DFT results

HSE06@PBE gives the (010) facet of ordered In0.5Al0.5N (Cm) (5.0 Å film) a calculated bandgap of 1.8 eV. Experiment gives In0.5Al0.5N (alloy, wurtzite, P63mc) an optical gap of 2.56 eV (film, sputtered on sapphire, degenerate n-type 10^20-10^21 cm-3, Burstein-Moss shifted). GGA-PBE predicts that V substituting for Sn in CdTi2SnO6 (R3) (1 in 4) has a M_tot per cell of 3 μ_B and a largest on-site spin moment of 2.319 μ_B. r²SCAN gives the (010) facet of NiTiZrSi3 (Amm2) (7.4 Å film) (remark: doubtful: it includes the strain energy of another functional's geometry) a surface energy γ of 1.6 J/m². GGA-PBEsol predicts that the (001) facet of monoclinic silver carbonate (14.8 Å film) has an E_vac − E_CBM of 5.4 eV. r²SCAN gives the (010) facet of WTa (P2/m) (20.4 Å film) a mean nearest-neighbor separation of 2.731 Å, a height difference between the highest and lowest nuclei in the film of 18.28 Å and a separation of the closest pair of atoms of 2.674 Å. PET-OMat-S (machine-learned potential) gives Al8GaInP10 (Pm) a formation energy from the elements of -0.6 eV per atom. PBE0 gives a neutral S vacancy in WMoSSe3 (P3m1) (24-atom cell) a calculated widest band gap in the vicinity of the Fermi level of 1.067 eV and a calculated E_gap (HOMO-LUMO) of 1.067 eV. GGA-PBE gives Cs3RbSe6 (Cm) a formation energy from the elements of -0.8 eV per atom. LDA predicts that the (11-20) facet of alpha-molybdenum diboride (P6/mmm) (7.6 Å film) (remark: doubtful: it includes the strain energy of another functional's geometry) has a surface energy γ of 2.9 J/m². MS2 gives a freestanding sheet of Janus PtSSe (P3m1) (3 layers) (remark: doubtful: so small a gap may close between the k-points) a calculated bandgap of 0.1 eV. r²SCAN predicts that a neutral S vacancy in tetragonal SiS2 (I-42d) (24-atom cell, S-rich) has a formation energy E_f of 2.5 eV. r²SCAN gives the (110) facet of HgPt2Fe (P4/mmm) (4.1 Å film) a WF of 4.9 eV. GGA-PBE predicts that the (11-20) facet of ordered Sn0.25Si0.25Ge0.5 (R3m) (4.1 Å film, hydrogen-capped) has an IP of 5.0 eV. PET-OMat-S+D3(BJ) (machine-learned potential) predicts that a freestanding sheet of BiSb7Te12 (R3m) (1 layer) has a cleavage energy of 0.4 J/m². HSE predicts that ordered Hf0.5Zr0.5O2 (P-4m2) has a calculated widest band gap in the vicinity of the Fermi level of 5.955 eV and a calculated E_gap (HOMO-LUMO) of 5.955 eV. r2SCAN+D3(BJ)-ATM+SOC gives a freestanding sheet of ZrHfSe2Te2 (P2/m) (4 layers) a DOS near EF (about ±0.2 eV) of 0.142 states/eV per atom. PET-OMAD-S (machine-learned potential) predicts that the point defect V_{Sb} (q = 0) in GeBiSbSe4 (R3m) (28-atom cell, from the pure elements) (remark: doubtful: it includes the strain energy of another functional's geometry) has a formation energy E_f of 1.4 eV. GGA-PBE gives the (11-20) facet of CuAgLa (P-6m2) (4.6 Å film) a mean nearest-neighbor separation of 2.830 Å, a height difference between the highest and lowest nuclei in the film of 2.976 Å and a separation of the closest pair of atoms of 2.750 Å. HSE06@PBE gives orthorhombic NaTaO3 (Pnma) a calculated bandgap of 4.4 eV. Measurements on it find a band gap of 4.1 eV (orthorhombic, direct). HSE06@PBE gives the (001) facet of scheelite-type lead tungstate (12.3 Å film) a calculated minimum direct band gap of 4.741 eV. In the lab, bulk PbWO4 (scheelite, I41/a) shows a band gap of 3.9 eV. LDA predicts that the (11-20) facet of HfSiC2 (P6_3mc) (6.6 Å film) (remark: doubtful: it includes the strain energy of another functional's geometry) has a surface energy γ of 1.8 J/m². PET-MAD-S 1.6 (machine-learned potential) gives the (110) facet of Si2CGe (Pmn2_1) (9.2 Å film) a surface energy γ of 1.6 J/m². AM05 predicts that the point defect Sb_{Sn} in rhombohedral Sn2K2O3 (1 in 8) (remark: doubtful) has a M_tot per cell of 0.252 μ_B and a largest on-site spin moment of 0.088 μ_B. GGA-PBEsol predicts that the (100) surface of W2MoSi6 (Fmmm) (4.5 Å film) has a DOS near EF (about ±0.2 eV) of 0.576 states/eV per atom.